{"formula": "Tl₂SnF₂BrCl₃", "sg": "C2", "xc": "rev-vdW-DF2", "heat of formation [eV per atom]": -1.52}